Computed values

HSE06 gives C on O's site next to Cl on O's site in monoclinic ZrO2 in P21/c (charge 0, spin 1/2, on the O site with 4 Zr at a mean 2.21 Å and the O site with 3 Zr at a mean 2.09 Å, about C1 symmetry) (remark: this charge is never the stable one) a total net spin on carbon atoms of 0.66 electrons, a total net spin on chlorine atoms of 0.09 electrons, a total net spin on oxygen atoms of 0.09 electrons and a total net spin on zirconium atoms of 0.16 electrons.
PBEsol on HSE06 geometries gives a complex of S replacing C and the C self-interstitial in 4H-SiC (4H polytype, charge +1, spin 1/2, on the hexagonal site of C, about C1 symmetry) a total net spin on carbon atoms of 0.76 electrons, a total net spin on sulfur atoms of 0.02 electrons and a total net spin on silicon atoms of 0.22 electrons.
PBEsol on HSE06 geometries gives Zr on a lattice site in diamond (C) (charge +1, spin 1/2, about Cs symmetry) a total net spin on carbon atoms of 0.84 electrons and a total net spin on zirconium atoms of 0.16 electrons.
DD-PBE0 on HSE06 geometries predicts that C on O's site next to C on O's site in HfO2 in Pca21 (charge -1, spin 1/2, on the O site with 4 Hf at a mean 2.18 Å and the O site with 4 Hf at a mean 2.18 Å, about C1 symmetry) (remark: the electron may be partly the host's own) has a total net spin on carbon atoms of 0.61 electrons, a total net spin on hafnium atoms of 0.26 electrons and a total net spin on oxygen atoms of 0.13 electrons.
HSE06 gives a complex of C replacing O and Ti replacing Ga in β-Ga₂O₃ (charge 0, spin 1/2, on the Ga site with 6 O at a mean 2.00 Å and the O site with 3 Ga at a mean 1.87 Å, about Cs symmetry) (remark: this charge is never the stable one) a total net spin on carbon atoms of 0.69 electrons, a total net spin on gallium atoms of 0.01 electrons, a total net spin on oxygen atoms of 0.17 electrons and a total net spin on titanium atoms of 0.12 electrons.